Compound  Symmetry  Case  Method  Remark  Result
Ba2InBiO  P21/m, No. 11  at 300 kelvin  r2SCAN+rVV10  -  median heat-carrier speed in the least thermally conductive direction 1.0 km/s; median phonon scattering time for heat-carrying modes in the direction of poorest heat conduction 18 ps
Ba2Sr(BO3)2  C2/m, No. 12  -  r2SCAN  without LO-TO splitting  highest optical phonon frequency at Γ 1229 1/cm
Rb2TiBr6  Fm-3m  -  r2SCAN+rVV10  -  F_vib(50 K) 17 meV atom⁻¹; F_vib(100 K) 8 meV atom⁻¹; F_vib(200 K) -24 meV atom⁻¹; F_vib(298 K) -68 meV atom⁻¹; F_vib(600 K) -248 meV atom⁻¹; F_vib(1000 K) -546 meV atom⁻¹
MgNb3O8  Cm, No. 8  -  PBEsol+U  without LO-TO splitting  highest optical phonon frequency at Γ 910 1/cm